Ru6CuP4 (space group P-6m2) by r2SCAN => optical absorption per unit volume of a small spherical particle in water between 400 and 700 nm 13 μm²/μm³, optical absorption per unit volume of a small spherical particle in water between 700 and 1350 nm 4.6 μm²/μm³
Ca3Pd8Ga (space group R3m) by r2SCAN => optical absorption per unit volume of a small spherical particle in water between 400 and 700 nm 19 μm²/μm³, optical absorption per unit volume of a small spherical particle in water between 700 and 1350 nm 4.5 μm²/μm³
CaMgAgSn2 (space group I-4m2) by r2SCAN => optical absorption per unit volume of a small spherical particle in water between 400 and 700 nm 13 μm²/μm³, optical absorption per unit volume of a small spherical particle in water between 700 and 1350 nm 8.8 μm²/μm³
TaNb2 (space group I4/mmm) by r2SCAN => optical absorption per unit volume of a small spherical particle in water between 400 and 700 nm 14 μm²/μm³, optical absorption per unit volume of a small spherical particle in water between 700 and 1350 nm 4.4 μm²/μm³